Simulation summary

CsY(SO4)2 (P-3) / r2SCAN meta-GGA / hole effective mass mh* in the (001) plane 10 m₀ / effective mass of holes in the c direction 13 m₀
TmCoO3 (Pnma) / r2SCAN+U / hole effective mass along [100] 4.2 m₀ / mh* (∥ b) 6.6 m₀ / effective mass of holes in the c direction 8.3 m₀
C13H16AgBrN2 (P-1) / r2SCAN+rVV10 / mh at 6° to [100] 6.8 m₀ / effective mass of holes at 4° to the ac-plane normal 14 m₀ / hole mass 5° off the ab-plane normal 44 m₀
LiSH (Pmc21) / r2SCAN meta-GGA / hole effective mass along [100] 0.57 m₀ / effective mass of holes in the c direction 2.1 m₀ / mh* (∥ b) 2.1 m₀
Ag2Sc2ZrS6 (P-31m) / r2SCAN meta-GGA / hole effective mass mh* in the (001) plane 0.79 m₀ / effective mass of holes in the c direction 0.38 m₀
C12H14O4Zn (Cc) / r2SCAN+rVV10 / hole effective mass at 7° from [101] 1.9 m₀ / mh* (∥ b) 5.0 m₀
Ca2AuP (R-3m) / r2SCAN+rVV10 / hole effective mass mh* in the (001) plane 2.8 m₀ / effective mass of holes in the c direction 1.7 m₀
C13H16N2O2S (P-1) / r2SCAN+rVV10 / hole effective mass at 7° from [10−1] 7.1 m₀ / hole effective mass at 14° from [101] 31 m₀
K4La3InO8 (R-3m) / r2SCAN meta-GGA / hole effective mass mh* in the (001) plane 1.7 m₀ / effective mass of holes in the c direction 5.3 m₀
Na4Ni3MnO8 (C2/m) / r2SCAN+U / mh* (∥ b) 1.4 m₀ / hole effective mass along [100] 1.7 m₀
AgInHfS4 (Imma) / r2SCAN meta-GGA / hole effective mass along [100] 0.41 m₀ / effective mass of holes in the c direction 1.1 m₀ / mh* (∥ b) 2.0 m₀
C11H16BrClNOPt (P-1) / r2SCAN+rVV10 / hole effective mass at 4° from [110] 23 m₀
Ag3PSe4 (Pmn21) / r2SCAN meta-GGA / hole effective mass along [100] 0.58 m₀ / effective mass of holes in the c direction 1.3 m₀ / mh* (∥ b) 6.3 m₀
ZrNb3(PO4)6 (R3) / r2SCAN meta-GGA / hole effective mass mh* in the (001) plane 18 m₀ / effective mass of holes in the c direction 6.2 m₀
Ca12Co7FeO24 (P2) / r2SCAN+U / hole effective mass at 5° from [101] 2.0 m₀ / hole effective mass at 23° from [10−1] 6.5 m₀ / mh* (∥ b) 11 m₀
La3FeAlS7 (P63) / r2SCAN meta-GGA / hole effective mass mh* in the (001) plane 45 m₀ / effective mass of holes in the c direction 1.6 m₀